Computed values

Calculations on the reaction [C4H10O3P]H* + HfCl4 → [C4H10O3P]HfCl3* + HCl at a full inhibitor layer of butylphosphonic acid (bound by BuPO3H2 → PC4H10O3* + ½ H2; 5.7 per nm²), less one molecule per cell, on clean Ru(0001) (1.57 nm² supercell, gas pressure 10 Pa) with transition-state theory on rev-vdW-DF2//r2SCAN+rVV10 (remark: not checked against measurements; from a constrained structure, not a true saddle; the reference layer relaxed to a lower form; the top may be a constrained point on the way into the layer; with estimated vibrations) yield a decadic logarithm of the rate coefficient in s⁻¹ for reaction out of the adsorbed state at 250 °C of -5.8.